r2SCAN meta-GGA predicts that Ca2AgO2Cl (space group R-3m) has a magnetic moment of 0.00 μB per atom. r2SCAN meta-GGA predicts that hexagonal Ti₃Mo₂Si₃C (space group P6₃/mcm, #193) (face: (0 0 1)) has a mean surface energy of the equilibrium shape of 2.37 J/m², a share of the equilibrium shape on its main form of face of 40 %, a flatness of the equilibrium shape of 1.04, an elongation of the equilibrium shape of 1, a sphericity of the equilibrium shape of 0.96 and a formation energy of a 5 nm particle of -0.511 eV per atom. r2SCAN meta-GGA gives tetragonal Pd₂VO₆ (space group P4₂/mnm, #136) a density of 6.42 g/cm³, an energy above competing phases of 48 meV/atom and a cohesive energy of 4.53 eV/atom. r2SCAN meta-GGA predicts that trigonal Zr₁₃Hg₆N₈ (space group P3̄m1, #164) has a shear modulus of 75 GPa and a Young's modulus of 194 GPa. r2SCAN meta-GGA predicts that a (100)-oriented surface of orthorhombic Mn₂O₃ (space group Pbcn, #60) has a surface energy of 0.85 J/m². r2SCAN+U predicts that triclinic CuTiO₃ (space group P1̄, #2) has a volume of 10.6 Å³ per atom. r2SCAN meta-GGA gives LiGaGeO4 (space group R3) a computed band gap of 3.94 eV. r2SCAN meta-GGA predicts that the (001) surface of Ta2CN (space group I41/amd) has a surface energy of 1.52 J/m². r2SCAN meta-GGA gives Ni15Pt16Be32 (space group I4mm) (no spin) a formation energy of -0.63 eV per atom. r2SCAN meta-GGA gives monoclinic RhCu₃H (space group C2/m, #12) a bulk modulus of 177 GPa. r2SCAN meta-GGA predicts that rhombohedral Co₃Ni₂Al₅ (space group R3̄m, #166) has a largest atomic moment of 1.05 μB, a magnetisation of 0.28 T, a size of the spin polarisation at Fermi level of 40 % and a lead of parallel spins over the best other order of 31 meV per magnetic atom. r2SCAN meta-GGA gives a (010)-oriented surface of orthorhombic Li₂GaRhTi₂O₈ (space group P2₁2₁2₁, #19) (on: cation) an adsorption energy of H2O on a metal or metalloid ion of -1.15 eV, an adsorption energy of NH3 on a metal or metalloid ion of -1.63 eV and an adsorption energy of H2O on a metal or metalloid ion less that of NH3 of 0.47 eV. r2SCAN meta-GGA predicts that tetragonal Ba₂SrGe₂O₇ (space group I4/mmm, #139) has a shear modulus of 68 GPa and a Young's modulus of 172 GPa. r2SCAN+U gives orthorhombic Ca₂Fe₂O₅ (space group Cmc2₁, #36) a shear modulus of 62 GPa and a Young's modulus of 163 GPa. r2SCAN meta-GGA predicts that orthorhombic TiTc₂Si₆ (space group Fmmm, #69) has a volume of 13.1 Å³ per atom. r2SCAN+U predicts that monoclinic Ti₂₂Ta₂O₄₉ (space group Pm, #6) (remark: the crystal is unstable) has an energy to give off O2 of 2.12 eV per molecule. r2SCAN meta-GGA predicts that monoclinic ThZr₅C₂N₄ (space group P2₁/m, #11) has a magnetic moment of 0.00 μB per atom. r2SCAN+rVV10 gives hexagonal TlPa₃O₈ (space group P6₃/mmc, #194) a density of 9.51 g/cm³, an energy above competing phases of 48 meV/atom and a cohesive energy of 7.27 eV/atom. r2SCAN meta-GGA gives cubic BiVO₄ (space group P4̄3m, #215) a magnetic moment of 0.00 μB per atom. r2SCAN meta-GGA gives a (110)-oriented surface of tetragonal Mg₉Ni₄Cu₅Sb₉ (space group I4̄m2, #119) (remark: on (110), next to Cu and Mg) an energy of H2's fragments side by side in r2SCAN of -0.61 eV. r2SCAN+rVV10 gives cubic PbHgS₂ (space group Fd3̄m, #227) a volume of 23.3 Å³ per atom. HSEsol gives monoclinic Ag₁₆Cd₇PtSi₈Se₂₄S₈ (space group Cm, #8) a formation energy of -0.45 eV per atom. r2SCAN meta-GGA gives a (105)-oriented surface of tetragonal Cu₂CdSiS₄ (space group I4̄2m, #121) a surface energy of 0.52 J/m². DD-r2SCANH with spin-orbit coupling predicts that triclinic Sn₂(AsO₄)(PO₄)(OH)₂·2H₂O (space group P1, #1) has a computed band gap of 7.75 eV.